First-principles data

compound	symmetry	case	theory	remark	result
non-polar Pbcn phase of Hf0.5Zr0.5O2 with 12.5% of the cations replaced by Ti	-	ε_xx = ε_yy = 0% referred to the polar phase's (001) plane, this phase's own lowest-energy orientation, one SQS realization, Hf14Zr14Ti4O64	r2SCAN+rVV10	not checked against measurements	energy difference from the polar Pca2_1 film, E − E_film(Pca2_1) 63.7 meV per formula unit
cubic SrTiO3	Pm-3m	Gd on Sr's site	r²SCAN	-	net atomic charge of Gd from Bader analysis, defect charge state +1 2.24 e
amorphous oxide of In and Zn in the atomic ratio 2:1	-	O atom (neighbours Zn at 2.10 Å (which has 4 O), In at 2.13 Å (5 O), In at 2.15 Å (6 O), In at 2.21 Å (6 O)), pristine, quenched model 2, 1 eV broadening, energies calibrated against the measured ZnO peak	r2SCAN with a full core hole	such values missed their lab check; a learned potential made the glass	onset energy of the oxygen K-edge NEXAFS spectrum at the 0.25 Mb level 531.52 eV; O K-edge XAS intensity-weighted average energy (IWAE, 528–548 eV) 538.31 eV; oxygen K-edge absorption peak energy (1st of 3 peaks) 533.4 eV; energy position of oxygen K-edge XANES peak 2 of 3 538.1 eV; O K-edge XANES peak position (peak 3 of 3) 540.5 eV
reaction HfH(cyclo[CCHCHCHCH])(NH)* → HfH(NH)* + cyclo[CCHCHCHCH]* on Hf/N-terminated HfN(100)	-	-	harmonic transition-state theory on RPBE//rev-vdW-DF2	a much lower path may exist	base-10 logarithm of the forward reaction rate constant in s⁻¹ at 200 °C -13.0; base-10 logarithm of the forward reaction rate constant in s⁻¹ at 300 °C -8.4; base-10 logarithm of the forward reaction rate constant in s⁻¹ at 400 °C -5.2; base-10 logarithm of the per-site reverse rate constant in s⁻¹ at 300 °C and unit coverages 6.2
cubic silicon carbide	F-43m	[211] tensile deformation with full transverse and shear relaxation	r²SCAN	-	lowest phonon frequency at 15% tensile strain (small-supercell wavevectors, translational modes excluded, negative if imaginary) 7.70 THz
bare α-quartz SiO2(0001), closed by siloxane bridges	-	band of the rock of CH3 bonded to C (mixed with the C-C stretch of CH3 bonded to C; the higher in wavenumber of 2 such; 4 modes per cell) at the reacting site after the step Hf(NEtMe)4 → Hf(NEtMe)3* + NEtMe*, computational cell 1.4 nm² in area	r2SCAN+rVV10	not checked against measurements; the product may have lower forms	IR intensity per cell from the dynamic dipole normal to the surface 3.9 km/mol
a bilayer of GaSe-type Ga2SSe (Se-Ga-Ga-S from the bottom) on SnS2 midway between AbC AccA and AbC BaaB stacking	-	sites lettered from the bottom, anions in capitals, strained to a common lattice	rev-vdW-DF2	not checked against measurements; sensitive to the choice of valence shells	energy relative to AbC AccA stacking 19.25 meV per unit cell; interlayer gap Δz between the interfacial atomic planes 3.221 Å
clean (110) surface of RuAl	-	etch step CH3Cl(g) → CH3 (on 1 Al and 2 Ru) + Cl (on 2 Ru) (CH3Cl breaking its C-Cl bond), periodic surface cell, 1.00 nm² in area	rev-vdW-DF2//r2SCAN+rVV10	not checked against measurements; its electronic state is in doubt; r2SCAN+rVV10's magnetism here may be an artefact	reactant adsorption energy before reaction (negative means binding) -0.68 eV; reaction energy with the separated reactants as the zero of energy -2.13 eV